Simulation summary

Q: What does DFT-LDA give for HfCr4In3 (space group P4/mmm, tetragonal)?
A: The net magnetization is 1.26 μB/atom.